Simulation summary

Calculations on BeTe (F-43m) with DFT (r2SCAN) yield a modulus of rigidity of 43 GPa and an E-modulus of 103 GPa. Calculations on BrHOZn (P2<sub>1</sub>2<sub>1</sub>2<sub>1</sub>) with r²SCAN+rVV10 yield a modulus of rigidity of 7.1 GPa and an E-modulus of 18.7 GPa. Calculations on GaInO<sub>6</sub>U (P312) with DFT (r2SCAN) yield a modulus of rigidity of 82 GPa and an E-modulus of 215 GPa. Calculations on B<sub>2</sub>Fe<sub>3</sub>Gd (P6/mmm) with DFT (r2SCAN) yield a modulus of rigidity of 79.3 GPa and an E-modulus of 205 GPa.